Simulation summary

Within revTPSS, tetragonal NaAlS2 (I-4m2) is found to have a directional harmonic mean hole mass ⟨1/mh*⟩⁻¹ of 0.980 m0. monoclinic Na5LiO6 (Cm) was studied in LDA (remark: doubtful), where its directional harmonic mean hole mass ⟨1/mh*⟩⁻¹ equals 4.096 m0. Within GLLB-SC, cubic Sr3SbBr3 (Pm-3m) is found to have a directional harmonic mean hole mass ⟨1/mh*⟩⁻¹ of 0.454 m0. monoclinic LaAlSe2 (P21/m) was studied in r2SCAN, where its directional harmonic mean hole mass ⟨1/mh*⟩⁻¹ equals 0.440 m0. rhombohedral As2S2Se (R-3m) was studied in SG4, where its directional harmonic mean hole mass ⟨1/mh*⟩⁻¹ equals 0.566 m0. trigonal HgSiAsH (P3m1) was studied in r2SCAN+rVV10, where its directional harmonic mean hole mass ⟨1/mh*⟩⁻¹ equals 0.618 m0. cubic Rb2LiAlCl6 (Fm-3m) was studied in PBEsol (remark: doubtful), where its directional harmonic mean hole mass ⟨1/mh*⟩⁻¹ equals 1.244 m0. monoclinic BeMg3Te3S (Cm) was studied in vdW-DF3-opt2, where its directional harmonic mean hole mass ⟨1/mh*⟩⁻¹ equals 0.451 m0. tetragonal K2MgGeS4 (I-42m) was studied in LDA (remark: doubtful), where its directional harmonic mean hole mass ⟨1/mh*⟩⁻¹ equals 1.424 m0. Within optB86b-vdW, rhombohedral InAl4P4As (R3m) is found to have a directional harmonic mean hole mass ⟨1/mh*⟩⁻¹ of 0.342 m0. Within r2SCAN, orthorhombic InAl2B2N5 (Imm2) (remark: doubtful) is found to have a directional harmonic mean hole mass ⟨1/mh*⟩⁻¹ of 0.770 m0. rhombohedral LuGaO3 (R-3c) was studied in r2SCAN, where its directional harmonic mean hole mass ⟨1/mh*⟩⁻¹ equals 1.430 m0. Within WC, cubic NaBaHgBi (F-43m) (remark: doubtful) is found to have a directional harmonic mean hole mass ⟨1/mh*⟩⁻¹ of 0.191 m0. Within PBEsol, Li2BrClF8 (P-4) (remark: doubtful) is found to have a directional harmonic mean hole mass ⟨1/mh*⟩⁻¹ of 7.393 m0. Within LDA, rhombohedral K2InBiBr6 (R3) is found to have a directional harmonic mean hole mass ⟨1/mh*⟩⁻¹ of 0.298 m0. Within TASK, rhombohedral Sb2S2Se (R-3m) (remark: doubtful) is found to have a directional harmonic mean hole mass ⟨1/mh*⟩⁻¹ of 1.971 m0. Within PBEsol, monoclinic Mg2Ge2PBiAs2 (C2) is found to have a directional harmonic mean hole mass ⟨1/mh*⟩⁻¹ of 0.102 m0, a VRH shear modulus G of 21.12 GPa, an aggregate Young's modulus Y (VRH) of 55.67 GPa, a largest normal-mode wavenumber at the simulation cell's Brillouin-zone center of 351.9 cm^-1, a Mg2Ge2PAs3–Mg2Ge2PBi3 mixing energy (C2 endmembers as reference) of 10.49 meV per atom and an isotropic Poisson ratio (VRH) of 0.318. InAt3 (C2/m) was studied in r2SCAN+D3(BJ), where its directional harmonic mean hole mass ⟨1/mh*⟩⁻¹ equals 0.960 m0. Within r2SCAN+rVV10+SOC, monoclinic Pb3ZnSTe2Se (Pm) (remark: doubtful) is found to have a directional harmonic mean hole mass ⟨1/mh*⟩⁻¹ of 0.228 m0. Within vdW-DF-C09, monoclinic LuScSi2O7 (C2) is found to have a directional harmonic mean hole mass ⟨1/mh*⟩⁻¹ of 2.815 m0. tetragonal ScKTe2 (P-421m) was studied in r2SCAN, where its directional harmonic mean hole mass ⟨1/mh*⟩⁻¹ equals 0.500 m0. Within HLE16, orthorhombic In2S2Se (Imm2) (remark: doubtful) is found to have a directional harmonic mean hole mass ⟨1/mh*⟩⁻¹ of 1.554 m0. orthorhombic GaAlB2N4 (Amm2) was studied in LDA, where its directional harmonic mean hole mass ⟨1/mh*⟩⁻¹ equals 0.623 m0. Within BEEF-vdW, cubic perovskite caesium magnesium chloride (remark: doubtful) is found to have a directional harmonic mean hole mass ⟨1/mh*⟩⁻¹ of 1.501 m0.